We ran PBEsol on Al<sub>2</sub>Ga<sub>2</sub>N<sub>5</sub>Sc (R3m) (at 10 GPa) and found that its volume is 11 Å³ per atom.

When CGePb<sub>2</sub> (P-4m2) is calculated with PBE, the volume is 26 Å³ per atom.

When CaCd<sub>3</sub>S<sub>6</sub>Zn<sub>2</sub> (P3m1) is calculated with LDA, the mean electron effective mass is 0.16 electron masses.

We ran PBE on AlAuCl<sub>6</sub>Na<sub>2</sub> (P4/mmm) (constrained to the Na<sub>2</sub>TlAlCl<sub>6</sub> lattice) and found that its density of states within about 0.2 eV of the Fermi level is 0.068 states/eV per atom.

We ran SevenNet-0 (machine-learned potential) on Ba<sub>2</sub>FSb (P4/mmm) (remark: without LO-TO splitting) and found that its highest zone-center phonon frequency is 137 cm⁻¹.

We ran PBE+D4 on pyrite-type Se<sub>2</sub>Zn (Pa-3) (-1% strain applied along the [110] axis) and found that its calculated band gap is 0.7 eV.

When AlNb (P4/mmm) (constrained to the AlMn lattice) is calculated with PET-OMat-S (machine-learned potential), the bulk modulus is 344 GPa.

We ran PBE+D3(BJ) on rutile F<sub>2</sub>Zn (P4<sub>2</sub>/mnm) (shear strain of +0.75% between the [001] and [100] directions) and found that its energy relative to the unstrained cell is 0.081 meV/atom and its shear stress is 0.252 GPa.

When SSe<sub>7</sub>Sn<sub>4</sub> (C2) is calculated with r2SCAN, the formation energy is -0.4 eV per atom.

We ran PBEsol on Ge<sub>11</sub>Si (Cm) ((010) in-plane biaxial strain of +1%) and found that its energy relative to the unstrained cell is 2.116 meV/atom and its mean in-plane stress, positive in tension is 1.464 GPa.

When CrPtS<sub>4</sub> (P2/m) ((100) in-plane biaxial strain of +1%) is calculated with rVV10, the net magnetic moment is 0.4 μB per atom.

We ran HSE03 on CaGa<sub>3</sub>Ge<sub>3</sub>H<sub>3</sub>Sr<sub>2</sub> (R3) and found that its calculated smallest direct gap is 1.327 eV.